When a Mo atom (in ClMoO2; bonded to 2 O and Cl, and to O and Mo of the surface) of the adsorbed product of the step MoO2Cl2 → MoO2Cl* + Cl* on Mo(110), with half a layer of O in threefold hollows (2×1) (coverage 0.89 per nm²) is calculated with PBEsol ΔSCF on r2SCAN+rVV10 geometries (remark: not checked against measurements; the product may have lower forms; less sure for a transition metal in a compound), the core-level Mo 3d5/2 binding-energy shift (relative to Mo bonded to 2 O and 2 Cl in gaseous MoO2Cl2, after adding the adsorbate-free surface's work function) is -4.61 eV.